Simulation summary

Compound  Space group  System  Theory  Remark  Result  observed
ZrTiInN  P-3m1  -  DFT-HSE06  -  ΔE$_f$ -1.14 eV per atom  -
SrZn$_2$As$_2$  P$\bar{3}$m1  -  DFT-r2SCAN  -  volume per atom 22.4 Å³/atom  -
AlTaN$_2$  P6$_3$/mmc  -  DFT-HSE06  -  theoretical band-gap energy 1.63 eV  -
rock-salt strontia  -  -  r2SCAN+rVV10  -  D$_{calc}$ 5.07 g/cm³; formation energy with respect to competing phases -847 meV/atom; cohesion energy 5.44 eV per atom  density = 5.04 g/cm³, cohesive energy = 240 kcal/mol
Cs2S2O6  P63mc  -  G0W0@r2SCAN  -  theoretical fundamental band gap from G₀W₀ 8.74 eV  -
Hg$_3$Se$_2$S  Imm2  -  r2SCAN+rVV10  -  magnetic moment per atom 0.00 Bohr magnetons per atom  -
ScGaO$_3$  P6$_3$cm  -  DFT-r2SCAN  -  bulk elastic modulus 198 GPa  -
Sr2ErBiO6  P21/c  -  DFT-HSE06  4f levels left out  theoretical minimum vertical gap between the valence and conduction bands 4.20 eV; theoretical E$_g$^SOC 3.98 eV  -
ZnMnSi$_2$O$_6$  C2/c  -  DFT-HSE06  -  theoretical band-gap energy 3.97 eV  -
1T-HfSe2  P-3m1  -  optB86b-vdW  -  interlayer sliding barrier 2.90 meV Å⁻²; interlayer slip barrier (harder-to-shear interface if there are two) 2.90 meV Å⁻²  -
Ag$_2$Zn$_2$Al  C2/c  (111) surface  DFT-r2SCAN  -  electron work function 4.33 eV  -
LaLuSe$_3$  Cmcm  -  r2SCAN+rVV10  -  volume per atom 26.4 Å³/atom  -
NiGa$_8$Sn$_7$F$_{40}$  P1  -  DFT-HSE06  -  theoretical band-gap energy 4.15 eV  -
Ga$_8$As$_7$P  F$\bar{4}$3m  -  DFT-r2SCAN  -  magnetic moment per atom 0.00 Bohr magnetons per atom  -
BeCr$_2$O$_4$ (beryllium chromite)  Pnma  neutral Cr vacancy (VCr), Cr-rich  DFT-r2SCAN  -  ΔE$_f$ 6.50 eV  -
Cu2GeTeS2  Imm2  -  DFT-r2SCAN  -  volume per atom 20.9 Å³/atom  -